DFT results

crystal, space group, functional, calculated minimum direct band gap with spin-orbit coupling [eV]
C26H18N6PtS4, P-1, r²SCAN+rVV10, 1.15
PbSbSe2F, P4/nmm, r²SCAN+rVV10, 0.10
KIBr, I4/mmm, r²SCAN+rVV10, 1.73
BiGaSnO5, C2/c, r2SCAN, 2.04
Rb2NaIrH6, Fm-3m, r2SCAN, 2.36
LiHgNpO5, C2/c, r2SCAN, 0.83
NaHI2O6, C2/c, r2SCAN, 3.68
Rb3NbTe2Se2, Fmm2, r²SCAN+rVV10, 1.57
PbAu2Cl8, I422, r²SCAN+rVV10, 1.57
Ru2Sb2O7, Fd-3m, r2SCAN, 0.50
In2USnO8, Cmmm, r2SCAN, 1.86
Pb3CdCl8, C222, r²SCAN+rVV10, 2.31
PtSeBr2, P-1, r²SCAN+rVV10, 1.23
alpha-lead tetragermanate, -, r2SCAN, 3.76
Zn3Sb2(NH3)12S8·2NH3, P-1, r²SCAN+rVV10, 2.62
SrCaI2Br2, C2/m, r²SCAN+rVV10, 4.26
boron triiodide, P63/m, r²SCAN+rVV10, 2.83
NaCeCuTe3, Cmcm, r²SCAN+rVV10, 0.47
potassium diiodoaurate, R-3m, r²SCAN+rVV10, 3.33
KPaUO6, Imma, r2SCAN, 1.97
TlGaBr4, P21/c, r²SCAN+rVV10, 3.88
Rb2CeUO6, Fm-3m, r2SCAN, 1.60
BaThBr6, Pmma, r²SCAN+rVV10, 2.87
Hf2ZrPt4Sb4, I-42m, r2SCAN, 1.39
NaTlCaCl4, Imma, r²SCAN+rVV10, 4.44
Sr5GeBi2, Pnma, r²SCAN+rVV10, 0.35
TlGeBrF2, P21/m, r²SCAN+rVV10, 3.27
Pb3SnBr6Cl2, C2/m, r²SCAN+rVV10, 1.95
In2I2Br, P1, r²SCAN+rVV10, 1.54
RbGeTe3, P-1, r²SCAN+rVV10, 0.94
AcMgGeCl, R-3m, r²SCAN+rVV10, 1.40
ThPN3, Cmcm, r2SCAN, 3.63